DFT results

amorphous phase of In-Ga-Zn-O with 2:1:2 cation stoichiometry, Ga atom (bonded to 5 O and 1 H; to 5 O without the defect; 1.78 Å from the defect) at interstitial H (charge -1; as H on metal; nearest metals Zn at 1.6 Å, Ga at 1.8 Å, In at 3.0 Å, Zn at 3.5 Å and In at 3.5 Å) by HSE06 on r2SCAN geometries (remark: such values missed their lab check; a learned potential made the glass; usually not the lowest form at this charge; includes a lasting rearrangement of the glass; the sign means little, as η is near 1) -> quadrupole coupling C_Q of ⁷¹Ga 9.3 MHz
amorphous phase of InGaZnO$_{4}$ (270 K/ps quench), Ga atom (bonded to 4 O; 3.72 Å from the defect) at an O vacancy (charge +2; the missing O was bonded to 2 In and 2 Zn; nearest metals In at 2.4 Å, Zn at 2.4 Å, In at 2.4 Å, Zn at 2.5 Å and Zn at 3.2 Å) by DFT (r2SCAN) (remark: such values missed their lab check; a learned potential made the glass) -> quadrupole coupling C_Q of ⁷¹Ga 18.4 MHz, field-gradient asymmetry η 0.40
amorphous In-Ga oxide (In:Ga = 1:5), Ga atom (bonded to 5 O at 1.85 to 2.19 Å), defect-free, quenched sample 1 by HSE06 on r2SCAN geometries (remark: such values missed their lab check; a learned potential made the glass) -> quadrupole coupling C_Q of ⁷¹Ga 12.8 MHz
amorphous phase of In-Ga-Zn-O with 3:1:2 cation stoichiometry, Ga atom (bonded to 4 O; 3.25 Å from the defect) at an O vacancy (charge 0; the missing O was bonded to 2 In and 2 Zn; nearest metals Zn at 1.7 Å, In at 2.0 Å, Zn at 2.3 Å, In at 2.5 Å and In at 3.2 Å) by HSE06 on r2SCAN geometries (remark: such values missed their lab check; a learned potential made the glass; it may ionize in a larger cell) -> quadrupole coupling C_Q of ⁷¹Ga 19.0 MHz
a-GaZnO (Ga:Zn = 1:2), Ga atom (bonded to 4 O; 3.88 Å from the defect) at an O vacancy (charge 0; the missing O was bonded to 1 Ga and 3 Zn; nearest metals Zn at 1.5 Å, Ga at 1.7 Å, Zn at 2.0 Å, Zn at 3.1 Å and Zn at 3.2 Å) by DFT (r2SCAN) (remark: such values missed their lab check; a learned potential made the glass) -> quadrupole coupling C_Q of ⁷¹Ga 17.3 MHz, field-gradient asymmetry η 0.58
a-GaZnO (Ga:Zn = 5:1), Ga atom (bonded to 6 O; to 4 O without the defect; 2.39 Å from the defect) at interstitial H (charge +1; as a hydroxyl; nearest metals Ga at 2.3 Å, Ga at 2.4 Å, Ga at 2.5 Å, Ga at 2.5 Å and Ga at 3.1 Å) by DFT (r2SCAN) (remark: such values missed their lab check; a learned potential made the glass) -> quadrupole coupling C_Q of ⁷¹Ga 17.8 MHz, field-gradient asymmetry η 0.26
amorphous In-Ga-Zn oxide (In:Ga:Zn = 1:3:2), Ga atom (bonded to 5 O at 1.86 to 2.09 Å), defect-free, quenched sample 5 by LAK on r2SCAN geometries (remark: such values missed their lab check; a learned potential made the glass) -> quadrupole coupling C_Q of ⁷¹Ga 13.4 MHz
amorphous form of Ga$_{2}$O$_{3}$, Ga atom (bonded to 5 O; to 4 O without the defect; 3.82 Å from the defect) at interstitial H (charge -1; as H on metal; nearest metals Ga at 1.6 Å, Ga at 2.1 Å, Ga at 2.8 Å, Ga at 2.8 Å and Ga at 3.5 Å) by LAK on r2SCAN geometries (remark: such values missed their lab check; a learned potential made the glass; usually not the lowest form at this charge) -> quadrupole coupling C_Q of ⁷¹Ga 15.6 MHz
amorphous phase of In-Ga-Zn-O with 2:2:1 cation stoichiometry, Ga atom (bonded to 4 O at 1.79 to 1.87 Å), defect-free, melt-quenched sample 1 by HSE06 on r2SCAN geometries (remark: such values missed their lab check; a learned potential made the glass) -> quadrupole coupling C_Q of ⁷¹Ga 15.4 MHz
a-InGaO (In:Ga = 1:1), Ga atom (bonded to 4 O; 3.05 Å from the defect) at interstitial H (charge -1; as H on metal; nearest metals Ga at 1.7 Å, Ga at 2.2 Å, In at 2.3 Å, In at 2.9 Å and Ga at 3.1 Å) by LAK on r2SCAN geometries (remark: such values missed their lab check; a learned potential made the glass; usually not the lowest form at this charge; includes a lasting rearrangement of the glass) -> quadrupole coupling C_Q of ⁷¹Ga 12.3 MHz
amorphous phase of In-Ga-Zn-O with 1:2:1 cation stoichiometry, Ga atom (bonded to 4 O; 2.54 Å from the defect) at interstitial H (charge +1; as a hydroxyl; nearest metals In at 2.5 Å, Ga at 2.5 Å, In at 2.6 Å, Ga at 3.0 Å and Ga at 3.0 Å) by HSE06 on r2SCAN geometries (remark: such values missed their lab check; a learned potential made the glass; includes a lasting rearrangement of the glass) -> quadrupole coupling C_Q of ⁷¹Ga -21.0 MHz
amorphous phase of In-Ga-Zn-O with 2:3:1 cation stoichiometry, Ga atom (bonded to 4 O; 3.59 Å from the defect) at an O vacancy (charge 0; the missing O was bonded to 1 In and 2 Ga; nearest metals Ga at 1.5 Å, Ga at 1.5 Å, In at 2.3 Å, Ga at 2.7 Å and Ga at 3.5 Å) by DFT (r2SCAN) (remark: such values missed their lab check; a learned potential made the glass) -> quadrupole coupling C_Q of ⁷¹Ga 18.2 MHz, field-gradient asymmetry η 0.56
amorphous phase of In-Ga-Zn-O with 10:1:1 cation stoichiometry, Ga atom (bonded to 5 O at 1.87 to 2.06 Å), defect-free, melt-quenched sample 3 by DFT (r2SCAN) (remark: such values missed their lab check; a learned potential made the glass) -> quadrupole coupling C_Q of ⁷¹Ga 9.0 MHz, field-gradient asymmetry η 0.60
amorphous phase of In-Ga-Zn-O with 1:1:4 cation stoichiometry, Ga atom (bonded to 4 O; 3.81 Å from the defect) (the lower in coupling of 2 such) at interstitial H (charge -1; as H on metal; nearest metals Zn at 1.6 Å, Zn at 1.7 Å, Zn at 2.9 Å, Ga at 3.2 Å and In at 3.5 Å) by HSE06 on r2SCAN geometries (remark: such values missed their lab check; a learned potential made the glass; usually not the lowest form at this charge; includes a lasting rearrangement of the glass) -> quadrupole coupling C_Q of ⁷¹Ga -19.7 MHz
amorphous In-Ga-Zn oxide (In:Ga:Zn = 1:3:6), Ga atom (bonded to 5 O at 1.82 to 2.05 Å), defect-free, quenched sample 4 by HSE06 on r2SCAN geometries (remark: such values missed their lab check; a learned potential made the glass) -> quadrupole coupling C_Q of ⁷¹Ga -17.2 MHz
amorphous phase of In-Ga-Zn-O with 2:1:1 cation stoichiometry, Ga atom (bonded to 4 O at 1.81 to 1.89 Å), defect-free, melt-quenched sample 4 by DFT (r2SCAN) (remark: such values missed their lab check; a learned potential made the glass) -> quadrupole coupling C_Q of ⁷¹Ga 13.4 MHz, field-gradient asymmetry η 0.41
a-InGaO (In:Ga = 3:1), Ga atom (bonded to 5 O at 1.87 to 2.15 Å), defect-free, melt-quenched sample 1 by DFT (r2SCAN) (remark: such values missed their lab check; a learned potential made the glass) -> quadrupole coupling C_Q of ⁷¹Ga -9.5 MHz, field-gradient asymmetry η 0.51
amorphous phase of In-Ga-Zn-O with 1:4:1 cation stoichiometry, Ga atom (bonded to 5 O; 3.72 Å from the defect) at an O vacancy (charge +2; the missing O was bonded to 1 In and 2 Ga; nearest metals In at 2.2 Å, Ga at 2.7 Å, Ga at 2.8 Å, In at 3.3 Å and Ga at 3.5 Å) by LAK on r2SCAN geometries (remark: such values missed their lab check; a learned potential made the glass) -> quadrupole coupling C_Q of ⁷¹Ga -13.8 MHz
amorphous In-Ga-Zn oxide (In:Ga:Zn = 5:1:6), Ga atom (neighbours O at 1.82, 1.82 and 1.82 Å; H at 1.66 Å; nearest metal Zn at 3.10 Å; 1.66 Å from the defect) at an O vacancy holding two H (charge 0; as two H on metals; the missing O was bonded to 2 In and 1 Ga; nearest metals Ga at 1.8 Å, In at 2.1 Å, Zn at 3.0 Å, In at 3.2 Å and Zn at 3.4 Å) by LAK on r2SCAN geometries (remark: such values missed their lab check; a learned potential made the glass; includes a lasting rearrangement of the glass; the sign means little, as η is near 1) -> quadrupole coupling C_Q of ⁷¹Ga 13.8 MHz, field-gradient asymmetry η 0.94
amorphous Ga-Zn oxide (Ga:Zn = 1:1), Ga atom (bonded to 4 O; 3.46 Å from the defect) at interstitial H (charge -1; as a hydroxyl; nearest metals Zn at 2.3 Å, Ga at 2.3 Å, Ga at 2.5 Å, Ga at 3.2 Å and Zn at 3.3 Å) by HSE06 on r2SCAN geometries (remark: such values missed their lab check; a learned potential made the glass; it may ionize in a larger cell; metals trap two of the electrons, and in HSE06 such forms are almost never as stable as charge +1; includes a lasting rearrangement of the glass) -> quadrupole coupling C_Q of ⁷¹Ga -22.1 MHz
amorphous phase of In-Ga-Zn-O with 4:2:3 cation stoichiometry, Ga atom (bonded to 5 O at 1.85 to 2.23 Å), defect-free, melt-quenched sample 6 by DFT (r2SCAN) (remark: such values missed their lab check; a learned potential made the glass; the sign means little, as η is near 1) -> quadrupole coupling C_Q of ⁷¹Ga 10.2 MHz, field-gradient asymmetry η 0.90
amorphous phase of In-Ga-Zn-O with 3:2:1 cation stoichiometry, Ga atom (bonded to 4 O; 2.78 Å from the defect) at interstitial H (charge -1; as a hydroxyl; nearest metals Ga at 2.4 Å, Zn at 2.6 Å, In at 2.7 Å, Ga at 2.8 Å and In at 2.9 Å) by HSE06 on r2SCAN geometries (remark: such values missed their lab check; a learned potential made the glass; it may ionize in a larger cell; metals trap two of the electrons, and in HSE06 such forms are almost never as stable as charge +1) -> quadrupole coupling C_Q of ⁷¹Ga -17.7 MHz
a-GaZnO (Ga:Zn = 2:1), Ga atom (bonded to 4 O at 1.81 to 1.89 Å), defect-free, melt-quenched sample 1 by r2SCAN with semicore states (remark: such values missed their lab check; a learned potential made the glass) -> quadrupole coupling C_Q of ⁷¹Ga 18.5 MHz
a-InGaO (In:Ga = 1:2), Ga atom (bonded to 5 O; 3.83 Å from the defect) at an O vacancy holding one H (charge -1; as H on metal; the missing O was bonded to 4 In; nearest metals In at 2.0 Å, In at 2.1 Å, In at 2.2 Å, In at 2.8 Å and Ga at 3.3 Å) by HSE06 on r2SCAN geometries (remark: such values missed their lab check; a learned potential made the glass; metals trap two of the electrons, and in HSE06 such forms are almost never as stable as charge +1; the sign means little, as η is near 1) -> quadrupole coupling C_Q of ⁷¹Ga -9.1 MHz